DFT results

Formula; Symmetry; Case; Method; Remark; Result
YAl3N4; Cm; interstitial Ru, an ordered alloy; r2SCAN with HSE06 band edges; a lower state may be missing; "zero-phonon line energy E_ZPL for capture of a hole by the defect with charge 0 1.86 eV; lattice relaxation energy for hole capture by the 0 charge state 0.60 eV; PL FWHM (300 K, hole capture, initial charge 0) 0.49 eV"
gaseous Ta(NtBu)Br3; -; name: tribromo(tert-butylimido)tantalum; ωB97M-V//ωB97X-D3(BJ); -; "N 2p weight in the hole orbital created by vertical ionization 47 %; Br 4p weight in the hole orbital created by vertical ionization 24 %; Ta 5d weight in the hole orbital created by vertical ionization 14 %; C 2p weight in the hole orbital created by vertical ionization 12 %; root-mean-square radius of the orbital emptied on vertical ionisation 2.1 Å"
the gas-phase ion-pair formation e⁻ + SnMe3(dmp) → SnMe3⁻ + dmp⁺ (rearranged) + e⁻; -; dmp: 3-dimethylaminopropyl; r2SCAN-D4//ωB97X-D3(BJ); not checked against measurements; thermochemical threshold at 0 K 6.22 eV
bare a-HfO2; -; etch step HCl(g) → Cl (on 1 Hf) + H (on 1 O) (HCl splitting its H-Cl bond, starting over Hf and O), 1.19 nm^2 surface supercell; RPBE//r2SCAN+rVV10; "not checked against measurements; one patch of a glass that a learned potential made"; "ΔE_ads before reaction (negative if bound) 0.14 eV; reaction energy relative to the separated reactants -1.45 eV"
neutral Cs atom interacting with a neutral Os atom in vacuum; -; lowest-energy state found, with respect to the isolated atoms; scalar-relativistic LDA; not checked against measurements; "two-body interaction energy at 0.9 Å separation 513.3 eV; two-body interaction energy at 1 Å separation 323.4 eV; two-body interaction energy at 1.1 Å separation 205.3 eV"
amorphous Si2N2O functionalized with NH2 at 1.7/nm², OH at 3.4/nm² and NH at 3.4/nm²; -; reaction O-H* + Si3H8 → O-SiH2(SiH3)* + SiH4, simulation cell cross-section 1.18 nm²; rev-vdW-DF2//r2SCAN+rVV10; "not checked against measurements; its edge-sharing tetrahedra may be unusually reactive; one patch of a glass that a learned potential made; the slab has a lower form"; "reaction energy before product desorption, relative to the separated reactants -1.08 eV; E(separated products) − E(separated reactants) -1.07 eV; E_des of the gaseous product 0.00 eV"
reduced-density amorphous InGaZnO4 (ρ = 4.75 g cm⁻³); -; "In atom (with a share of the trapped electrons; neighbours O at 2.08, 2.19 and 2.24 Å; nearest metal Zn at 2.59 Å; 1.79 Å from the defect) at an O vacancy (charge 0; the missing O was bonded to 2 In and 1 Zn; nearest metals In at 1.8 Å, Zn at 2.2 Å, In at 2.5 Å, Ga at 3.3 Å and In at 3.6 Å)"; LAK on r2SCAN geometries; "such values missed their lab check, which had only other elements; a learned potential made the glass; includes a lasting rearrangement of the glass"; "¹¹⁵In quadrupolar coupling constant C_Q -343 MHz; η (EFG) 0.63"
cation-anion co-doped bulk GaN in the graphite-like hexagonal phase (sheets held planar, Be replacing 8.33% of cations and O replacing 8.33% of anions); -; cell and ions relaxed to zero stress, single Ga44Be4N44O4 SQS cell; r2SCAN+rVV10; -; "crystal volume per cation-sublattice site 21.79 Å^3; unit-cell c/a ratio 1.459"
N on O's site in amorphous In-Ga-Zn oxide (In:Ga:Zn = 4:1:1); -; at an O site originally bonded to In at 2.11 Å, In at 2.11 Å, In at 2.11 Å; HSE06; "a learned potential made the glass; not checked against measurements, and a related check on crystals missed; a single hole may be bound too weakly; one site in one model; may include the glass's own relaxation"; "(+1/0) thermodynamic transition level below the conduction band edge 1.12 eV; (0/-1) thermodynamic transition level below the conduction band edge 0.66 eV; (+1/0) thermodynamic transition level above the valence band edge 1.10 eV; (0/-1) thermodynamic transition level above the valence band edge 1.57 eV"
bare W(110) surface; -; "reaction MeSH → SMe* + H* (by S-H scission; MeSH = methanethiol), A = 1.13 nm², P = 10 Pa"; transition-state theory on rev-vdW-DF2//r2SCAN+rVV10; "this method missed its lab check on sticking probabilities; an upper limit; no saddle was found"; log10 of the reaction probability per impingement at T = 250 °C 0.0
diamond cubic Si; Fd-3m; Au on Si's site next to In on Si's site, net spin 1 μB at charge +1 and 2 μB at charge 0; HISS; "the spin is unsure; such values missed their lab check"; emission bandwidth at 0 K for electron capture by a center of charge +1 0.09 eV
the gas-phase dissociative ionization e⁻ + ReF5 → ReF4 + F⁺ + 2 e⁻; -; -; r2SCAN-D4//ωB97X-D3(BJ); not checked against measurements; thermochemical threshold at 0 K 21.78 eV
fluorite AuAl2(110) slab carrying one Cl adatom per surface supercell; -; surface area per cell: 153 Å²; PBEsol + Boltzmann transport; "the same calculation in r2SCAN missed its lab check on pure metals; the bare face reconstructs in this cell"; "drift-momentum loss fraction 1 − p on electron scattering (specular = 0) 0.386; current-direction-averaged slope of film resistivity versus inverse thickness per surface, thick-film limit 6.78 μΩ cm nm; thickness-normalized surface resistivity contribution, Δρ·t per surface, thick film, [1-10] current direction 5.00 μΩ cm nm; thickness-normalized surface resistivity contribution, Δρ·t per surface, thick film, [001] current direction 8.51 μΩ cm nm; cross section for diffuse scattering per defect 15.0 Å²; defect contribution to resistivity times film thickness, relative to the clean surface and normalized to 1 defect/nm² 2.63 μΩ cm nm"
free-standing (101) slab of polar orthorhombic (Pca21) Hf0.5Zr0.5O2 with 8 cation layers; -; polar c axis, layer-by-layer Hf/Zr ordering, 4 adsorbed H2O per face per 37 Å² surface unit cell; LDA on r2SCAN+rVV10 geometries; not checked against measurements; ΔE_bulk of the parent phase relative to the m-phase (P21/c) 43.3 meV per cation
TiN(111), with a full layer of O in the places of the next N, and H on one O in three; -; "reaction O-H* + Hf(NMe2)4 → O-Hf(NMe2)3* + HNMe2 (Hf(NMe2)4 = tetrakis(dimethylamido)hafnium) at a full inhibitor layer of trimethoxy(propyl)silane (bound by Si(nPr)(OMe)3 + H* → SiC5H13O2* + CH4O; 1.8 per nm²), less one molecule per cell,, 1.62 nm² cell"; rev-vdW-DF2//r2SCAN+rVV10; "not checked against measurements; other bonds change too"; E(separated products) − E(separated reactants) -3.12 eV
amorphous Al2O3 with 7.2 OH per nm²; -; "reaction O-H* + Hf(NMe2)4 → O-Hf(NMe2)3* + HNMe2 (Hf(NMe2)4 = tetrakis(dimethylamido)hafnium) at a full inhibitor layer of acetylacetone (enol) (bound by Hacac + OH* → C5H7O2* + H2O; 3.6 per nm²), less one molecule per cell,, 1.11 nm² cell, gas at 10 Pa"; transition-state theory on rev-vdW-DF2//r2SCAN+rVV10; "not checked against measurements; an unconfirmed saddle; one patch of a glass that a learned potential made; the separated products may be too high; the slab has a lower form; with estimated vibrations"; "log10 of the site-normalised net rate (s⁻¹) at 150 °C, parallel reactions not considered -19.1; log10 of the site-normalised net rate (s⁻¹) at 250 °C, parallel reactions not considered -16.9; log10 of the site-normalised net rate (s⁻¹) at 350 °C, parallel reactions not considered -15.4"